Calculated properties

Crystal, Symmetry, Functional, Calculated least direct gap [eV], lab value
Mg2Be2P2S, "R-3m, #166", r2SCAN, 2.83, -
Nb3Se5Br7, "P21/m, #11", HSE06, 1.97, -
36H-SiC, "P3m1, #156", HSE06, 3.93, "SiC (3C, F-43m): smallest direct gap = 6.0 eV (298 K)"
RhAsS, "Pca21, #29", HSE06, 2.32, -